Computed values

Crystal  Space group  System  Functional  Remark  CBM depth below vacuum [eV]
(010)-oriented AlInO3 surface  Cc  6.1 Å film  GGA-PBE  -  4.37
GaInS2  P63mc  two-dimensional (2D) nanosheet, 3 layers  HSE06+D3(BJ)  doubtful  4.77